Calculated properties

r2SCAN+rVV10 run on perovskite SrTiO3 with 1 Ba for Sr and 1 Hf for Ti in 8 formula units, one quasi-random cell, stress-free, space group R3 (remark: not checked against measurements) finished: average length of the bonds to strontium = 2.742 Å, length of the shortest bond to any strontium atom = 2.596 Å, effective number of nearest neighbors around Sr = 11.1, Δr_max(Sr) from the ideal site = 0.12 Å, average length of the bonds to barium = 2.810 Å, length of the shortest bond to any barium atom = 2.718 Å
r2SCAN+rVV10 run on perovskite SrHfO3 with 2 Er for Hf and 1 O vacancy in 8 formula units, lowest arrangement found, stress-free, space group Pm (remark: not checked against measurements) finished: average length of the bonds to strontium = 2.667 Å, length of the shortest bond to any strontium atom = 2.430 Å, effective number of nearest neighbors around Sr = 7.5, Δr_max(Sr) from the ideal site = 0.28 Å, average length of the bonds to hafnium = 2.084 Å, length of the shortest bond to any hafnium atom = 2.064 Å